compound	space group	system	theory	remark	result
Ca₂AuO₂Br	R3̄m	-4.5% biaxial strain parallel to (0001), zero out-of-plane strain	PBEsol	-	energy relative to the unstrained cell 40.77 meV/atom; mean in-plane stress, positive in tension -8.262 GPa
ordered LiGaSe₁.₅Te₀.₅	C2	-	PET-MAD-S 1.6 (machine-learned potential)	-	shear modulus (Hill average) 17.60 GPa; Young's modulus (Hill average) 45.19 GPa; Poisson's ratio (Hill average) 0.284; longitudinal speed of sound in a polycrystal 3.679 km/s; transverse speed of sound in a polycrystal 2.020 km/s; elastic Debye temperature 229.5 K
As₃BN₄	P4̄3m	keeping the In₃BN₄ lattice	r2SCAN	-	mean distance to the nearest neighbour 1.800 Å; mean distance from the As site to its 4 nearest neighbours 2.201 Å
Pb₅ZnS₃Se₃	R3	-	PBEsol	without LO-TO splitting	top optical phonon 215 cm⁻¹
CrNiSe₂	P3̄1m	-	r2SCAN	not the ground state; doubtful	net moment 1.0 μB per atom
cubic Pt₃Al	-	-	LDA	without LO-TO splitting	top optical phonon 224 cm⁻¹
4H-metallic silver	P6₃/mmc	ε_biax = +1% in the (0001) plane	r2SCAN	doubtful	energy relative to the unstrained cell 1.776 meV/atom
Zr₂N₂Te	P6₃/mmc	ε_biax = -1% in the (0001) plane	r2SCAN	-	volume 17 Å³ per atom
Zn₃SSe₂	P3m1	-	r2SCAN	-	volume 22 Å³ per atom
ordered TaW₀.₅Mo₀.₅N₂	P3m1	-	PBEsol	-	calculated band gap 0.0 eV
alpha-titanium	-	ε_biax = +1.2% in the (101̄0) plane	HISS	-	lowest optical phonon at the zone centre (negative if imaginary) -69.75 cm⁻¹
Cu₄AgAl₅	P4/mmm	-	r²SCAN+rVV10	-	volume 14 Å³ per atom